1. IrO6Sc2 [P42/mnm]: PBEsol compression modulus 194 GPa
2. AlMoTaTi [P4mm], (110) surface plane, 11.5 Å slab: PBEsol surface energy 2.4 J m-2
3. CoRh2Ru [R-3m], (11-20) surface plane, 6.6 Å slab: r2SCAN (remark: doubtful) surface energy 2.5 J m-2
4. HfNbO8Ti2 [Pmm2], P replacing O (site 8 of 8), substituted fraction x = 1/16: r2SCAN (remark: doubtful) substitutional energy 5.8 eV